Calculated properties

TASK on r²SCAN+rVV10 geometries predicts that 2H-WSe2 (P63/mmc) with Re on 3.12% of the W sites (5.0×10²⁰ cm⁻³) (bulk layered crystal, periodic array of neutral dopants, at the undoped r2SCAN+rVV10 lattice, site symmetry mm2, no spin-orbit coupling) (remark: not checked against measurements; another form is close in energy, and other methods may prefer it; one dopant per cell can't show mixed charge states) has a host-band free-carrier count per dopant of 0.00.

PBEsol ΔSCF on r²SCAN geometries predicts that a vanadium substitutional on yttrium in C-type yttrium oxide (charge +2, on the Y site with 6 O at 2.25 to 2.33 Å, atom: Y with 6 O at 2.21 to 2.54 Å, 4.0 Å from the defect) (remark: such values missed their lab check, which had only other elements) has an Y 3d binding energy shift with respect to the corresponding site in the pristine bulk of 0.69 eV and a ΔEB(Y 3d) relative to the perfect-crystal Y site average of 0.67 eV.

r2SCAN meta-GGA gives a Zn atom (bonded to 4 O; 2.73 Å from the defect) at an O vacancy holding one H (charge -1; as H on metal; the missing O was bonded to 4 Zn; nearest metals Zn at 1.8 Å, Zn at 1.8 Å, Zn at 2.0 Å, Zn at 2.2 Å and Ga at 3.1 Å) in amorphous Ga-Zn oxide (Ga:Zn = 1:2) (remark: such values missed their lab check; a learned potential made the glass; it may ionize in a larger cell; metals trap two of the electrons, and in HSE06 such forms are almost never as stable as charge +1) a ⁶⁷Zn quadrupole coupling C_Q (eQV_zz/h) of 15.4 MHz and an asymmetry parameter of the nuclear quadrupole interaction of 0.41.

harmonic transition-state theory on RPBE//rev-vdW-DF2 predicts that the reaction Ru(hfac)2(CO)2* → Ru(hfac)2(CO)* + CO* on Ru(0001) precovered with 3.8 NH per nm² (1.59 nm² cell, hfac: hexafluoroacetylacetonate) (remark: any barrier to entering the layer is left out; may be too fast, as any rise to the separated fragments isn't counted) has a log₁₀ of the reaction probability per gas-surface collision at 300 °C, without blocking by the layer of -16.8.

optB88-vdW//rev-vdW-DF2 gives the H2/Ir(100) adsorption system (remark: the same calculation in rev-vdW-DF2 missed its lab check; some starts fell apart, so it may be short-lived) an adsorption energy E_ads (negative = bound) of -0.06 eV.

DD-PBE0 on HSE06 geometries predicts that a nitrogen substitutional on oxygen next to a carbon substitutional on oxygen (N_O–C_O) in m-zirconia (charge 0, spin 1/2, on the O site with 4 Zr at a mean 2.21 Å and the O site with 3 Zr at a mean 2.09 Å, about C1 symmetry, nucleus: Zr with 6 O at 2.07 to 2.31 Å and 1 C at 2.41 Å, 3.69 Å from the atom with the most spin) (remark: this charge is never the stable one; the sign means little, as η is near 1) has a quadrupolar coupling constant of ⁹¹Zr of -34.7 MHz.

binary-encounter-Bethe (BEB) theory on Hartree-Fock orbitals with an ωB97M-V threshold gives gaseous Si(OSiH3) (name: (siloxo)silicon) (remark: this method missed its lab check) a maximum total electron ionization cross section σ_max of 9.08 Å².

r²SCAN on HSE06 geometries gives Au on Si's site next to In on Si's site in diamond cubic Si [Fd-3m] (charge 0, spin 1, about C3v symmetry, nucleus: In with 3 Si at 2.54 Å and 1 Au at 2.75 Å, part of the defect, 2.75 Å from the atom with the most spin) (remark: the ground state is unsure) a net spin within the atom's Voronoi cell of 0.020 electrons.